| Crystal | Space group | Case | Theory | Remark | Result |
|---|---|---|---|---|---|
| tetragonal SrTiO3 | I4/mcm | fluorine replacing oxygen, charge +1, on the O site with 2 Ti at 1.96 Å and 4 Sr at 2.67 to 2.85 Å, atom: O with 2 Ti at 1.81 to 2.02 Å and 4 Sr at 2.68 to 2.91 Å, 3.9 Å from the defect | PBEsol ΔSCF on r2SCAN geometries | such values missed their lab check | core-level O 1s binding-energy shift (relative to the same site in the perfect crystal) 0.47 eV; core-level O 1s binding-energy shift (relative to the mean over O's sites in the perfect crystal) 0.47 eV |
| dimer-reconstructed Si(100)-(2×1) surface with each dimer atom capped by one F | - | etch step (*Si)2SiF2 + HF(g) → (*Si)SiF3 + *SiH (HF breaking the Si-Si back bond; once the site has reacted with 1 F2), 1.18 nm^2 surface supercell | rev-vdW-DF2//r2SCAN+rVV10 | r2SCAN+rVV10 missed its lab check on barriers | activation barrier (from the adsorbed state) 1.37 eV; transition-state energy (relative to the separated reactants) 1.09 eV; reverse barrier 2.23 eV; overall barrier (largest rise from any state to a later one) 1.37 eV |
| gaseous dichlorosilane (SiH2Cl2) | - | Cl atom (bonded to Si; one of 2 alike), molecule in isolation | HSE06 ΔSCF on r2SCAN+rVV10 geometries | - | core-level Cl 2p3/2 binding energy (from the vacuum level, calibrated to one measured line) 206.44 eV; core-level Cl 2p3/2 binding-energy shift (relative to Cl bonded to H in gaseous HCl) -0.95 eV |
| clean NiAl(110) surface | - | reacted ZnMe2 (split into CH3Zn (on Al and Ni) and CH3 (on Al and Ni)), adsorbed at a surface density of 1.08 × 10¹⁴ per cm² | r2SCAN on r2SCAN+rVV10 geometries | other products may be lower | work function with the adsorbate 4.58 eV |
| gas-phase reaction ZrF4(NMe3) → ZrF4 + NMe3 | - | - | ωB97M-V//PBE0-D3(BJ) | not checked against measurements | bond dissociation enthalpy at 298 K 111.1 kJ/mol; Gibbs energy of reaction at 298 K and 1 bar 63 kJ/mol; Gibbs energy of reaction at 500 K and 1 bar 29 kJ/mol; Gibbs energy of reaction at 700 K and 1 bar -4 kJ/mol |
| bare Cu(111) surface | - | surface Cu atom (bonded to 9 Cu, and to S of the adsorbate; 0.1 Å above the adsorbate-free surface's top heavy atom) beside intact adsorbed PhSH, adsorbed at a surface density of 1.14 × 10¹⁴ per cm² | r2SCAN ΔSCF on r2SCAN+rVV10 geometries | its lab check passed, but had no case like this | core-level Cu 2p3/2 binding energy (from the Fermi level, calibrated to one measured line) 932.78 eV; core-level Cu 2p3/2 binding-energy shift (relative to the substrate's own line) -0.02 eV; initial-state part of the Cu 2p3/2 shift (relative to the substrate's own line) 0.00 eV; final-state (screening) part of the Cu 2p3/2 shift (relative to the substrate's own line) -0.02 eV |
| pristine W(110) | - | reaction Hf(NMe2)4 → Hf(NMe2)3* + NMe2* (Hf(NMe2)4 = tetrakis(dimethylamido)hafnium) at a full inhibitor layer of methanesulfonic acid (bound by MeSO3H → CH3SO3* + ½ H2; 6.1 per nm²), less one molecule per cell,, simulation cell cross-section 1.48 nm² | r2SCAN+rVV10 | not checked against measurements; a lower path may exist; from a constrained structure, not a true saddle; the inhibitors move aside, over an unknown barrier | transition-state energy (relative to the separated reactants) 2.67 eV; shift of the transition-state energy by the inhibitor (inhibited less uninhibited surface, each at its best site) 6.25 eV |
| a-InGaZnO (In:Ga:Zn = 1:4:1) | - | In atom (neighbours O at 2.03, 2.09, 2.10, 2.19 and 2.28 Å; nearest metal Zn at 3.12 Å; 4.41 Å from the defect) at an O vacancy holding two H (charge +1; as H2; the missing O was bonded to 3 Ga; nearest metals Ga at 1.9 Å, Ga at 2.4 Å, Ga at 2.8 Å, Ga at 3.0 Å and Ga at 3.2 Å) | r²SCAN | a learned potential made the glass; this form is never the stable one in HSE06 | net s spin on the atom (in its PAW sphere) 0.003 electrons; net p spin on the atom (in its PAW sphere) 0.002 electrons; net d spin on the atom (in its PAW sphere) 0.001 electrons |